With optB88-vdW//r²SCAN+rVV10, we obtain for tricarbonyl(cycloheptatriene)molybdenum adsorbed on bare Cu(111) (0.88 nm² cell) (remark: not checked against measurements; the adsorbed molecule has a nearly broken bond) a non-dissociative adsorption energy (negative if bound) of -0.86 eV. With optB88-vdW//r²SCAN+rVV10, we obtain for Mo(CO)6 adsorbed on a full inhibitor layer of butanoic acid (bound by nPrCOOH + OH* → C4H7O2* + H2O; 3.4 per nm²), less one molecule per cell, on amorphous SiO₂ with 4.1 OH/nm² (1.45 nm² surface unit cell) (remark: not checked against measurements; one patch of a glass that a learned potential made; the slab has a lower form) a non-dissociative adsorption energy (negative if bound) of -0.89 eV. Calculations on HfI4 adsorbed on a full inhibitor layer of butanethiol (bound by BuSH → C4H9S* + ½ H2; 5.7 per nm²), less one molecule per cell, on bare Ru(0001) (1.57 nm² cell) with r²SCAN+rVV10 (remark: not checked against measurements; it binds more strongly between the inhibitors) yield a non-dissociative adsorption energy (negative if bound) of -0.72 eV. With HSE06-D3(BJ)//r²SCAN+rVV10, we obtain for butyltrihydroxysilane adsorbed on amorphous Al₂O₃ with 7.2 OH/nm² (1.11 nm² surface unit cell) (remark: not checked against measurements; one patch of a glass that a learned potential made; the slab has a lower form) a non-dissociative adsorption energy (negative if bound) of -2.05 eV. Calculations on (dimethylamino)trimethylsilane adsorbed on amorphous HfO₂ with 6.7 OH/nm² (1.19 nm² surface unit cell) with r²SCAN+rVV10 (remark: not checked against measurements; one patch of a glass that a learned potential made) yield a non-dissociative adsorption energy (negative if bound) of -1.17 eV. With optB88-vdW//r²SCAN+rVV10, we obtain for MoCl5 adsorbed on a full inhibitor layer of hexanethiol (bound by HexSH → C6H13S* + ½ H2; 6.1 per nm²), less one molecule per cell, on clean W(110) surface (1.48 nm² surface unit cell) (remark: not checked against measurements; it binds more strongly between the inhibitors; the adsorbed precursor is ionized, so this holds only at about one per cell; the reference layer relaxed to a lower form) a non-dissociative adsorption energy (negative if bound) of -1.80 eV. Calculations on tricarbonyl(trimethylenemethane)ruthenium adsorbed on a full inhibitor layer of bis(dimethylamino)dimethylsilane (bound by SiMe2(NMe2)2 → SiC4H12N* + C2H6N*; 1.1 per nm²) on pristine (100) surface of TiN (1.78 nm² surface unit cell) with optB88-vdW//r²SCAN+rVV10 (remark: not checked against measurements; its electronic state is in doubt) yield a non-dissociative adsorption energy (negative if bound) of -0.85 eV. With optB88-vdW//r²SCAN+rVV10, we obtain for GaCl3 adsorbed on a full inhibitor layer of (dimethylamino)trimethylsilane (bound by SiMe3(NMe2) → SiC5H14N* + ½ H2; 2.0 per nm²) on clean Mo(110) surface (1.54 nm² surface unit cell) (remark: not checked against measurements) a non-dissociative adsorption energy (negative if bound) of -2.07 eV. With optB88-vdW//r²SCAN+rVV10, we obtain for bis(tert-butylimido)bis(dimethylamido)molybdenum adsorbed on β-Si₃N₄(0001) with 6.0 OH/nm² and 6.0 NH/nm² (1.50 nm² surface unit cell) (remark: not checked against measurements; the slab has a lower form) a non-dissociative adsorption energy (negative if bound) of -1.31 eV. With optB88-vdW//r²SCAN+rVV10, we obtain for bis(cyclopentadienyl)cobalt adsorbed on a full inhibitor layer of (dimethylamino)trimethylsilane (bound by SiMe3(NMe2) → SiC5H14N* + ½ H2; 2.0 per nm²) on clean Co(0001) surface (1.47 nm² surface unit cell) (remark: not checked against measurements; its electronic state is in doubt) a non-dissociative adsorption energy (negative if bound) of -0.88 eV.